Computed values

Q: What does r²SCAN give for rhombohedral MnFeHfN3 (R3m, No. 160)?
A: The formation energy from the elements is -0.9 eV atom⁻¹.

Task: estimate the r²SCAN result for TmTe (P63/mmc).
Answer: formation energy from the elements -1.4 eV atom⁻¹

Q: What does HSE06 give for rock-salt nickel monoxide?
A: The formation energy from the elements is -1.5 eV atom⁻¹.
In the lab, NiO (Fm-3m) shows a formation enthalpy of -240 kJ/mol (cubic, 298 K).

Task: estimate the r²SCAN result for triclinic SrCoMoN3 (P-1, No. 2).
Answer: formation energy from the elements -0.6 eV atom⁻¹

Task: estimate the r²SCAN result for orthorhombic Nb4GaC2 (Cmcm, No. 63).
Answer: formation energy from the elements -0.6 eV atom⁻¹

Task: estimate the r²SCAN result for tetragonal TiNi5Ge (I4mm, No. 107).
Answer: formation energy from the elements -0.4 eV atom⁻¹

Task: estimate the r2SCANh result for orthorhombic BaCo2O3 (Fdd2, No. 43).
Answer: formation energy from the elements -1.8 eV atom⁻¹

Q: What does r²SCAN give for trigonal Sn3Si3Bi (P3m1, No. 156)?
A: The formation energy from the elements is 0.1 eV atom⁻¹.